Simulation summary

1. interstitial H near the interface of SiO2 on Si(001) (model 2), 0.1 Å into the Si from interface 2, bonded to 2 Si at charge +1, bonded to 1 Si at charge -1: HSE06 hybrid DFT (remark: one site in one model; this method missed its lab check; includes rebonding) vertical charge transition level above the Si VBM (charge +1 → 0) 1.10 eV, E_relax after vertical transition (+1 → 0) 0.47 eV, vertical charge transition level above the Si VBM (charge 0 → +1) 0.01 eV, E_relax after vertical transition (0 → +1) 0.62 eV, total mass-weighted displacement, +1/0 3.7 amu^½ Å